Calculated properties

| Compound | Space group | System | Functional | Result |
|---|---|---|---|---|
| Pt₅Cu | C2/m, monoclinic | - | r²SCAN | mean atomic volume 14.8 Å³ per atom |
| BaGdAgTe₃ | Cmcm, orthorhombic | - | r2SCAN+rVV10 | crystal density 6.72 g/cm³; decomposition energy (negative if stable) -41 meV atom⁻¹; cohesion energy 4.35 eV/atom |
| GaZr6N4 | Cmcm | - | r²SCAN | crystal density 7.10 g/cm³; decomposition energy (negative if stable) 46 meV atom⁻¹; cohesion energy 6.66 eV/atom; electronic density of states at the Fermi level N(EF) 0.43 per eV per atom |
| In2GeTe | I-42d | - | HSE06 | calculated smallest direct gap 0.39 eV; crystal density 5.45 g/cm³; decomposition energy (negative if stable) 10 meV atom⁻¹ |
| Ba₃ReN₃ | P6₃/m, hexagonal | - | r²SCAN | net magnetization 0.00 μB/atom |
| Li4CrO5 | P-1 | - | HSE06 | calculated smallest direct gap 2.59 eV |
| Cr3AlB4 | Pmmm | - | r²SCAN | E_f -0.38 eV/atom |
| Bi4As2Se3 | P-3m1 | - | HSE06 | calculated smallest direct gap 0.62 eV |
| Sc35InSb18P18 | P3m1 | - | r²SCAN | shear modulus 49 GPa; tensile modulus 124 GPa |
| Cu₂ZnSiTe₃S | Cm, monoclinic | - | r²SCAN | optical dielectric constant calculated with r2SCAN 9.67 |
| MgHgO₂ | R3̄m, rhombohedral | - | a fit to the RPA's screening (on r2SCAN's bands) | range-separation parameter 1.35 Å⁻¹ |
| NbIrGe | Pnma | interstitial N | r²SCAN | interstitial nitrogen binding energy -0.96 eV; ΔV on adding one N atom 7.1 Å3; change in total magnetic moment of the cell on adding one N atom 0.00 μB |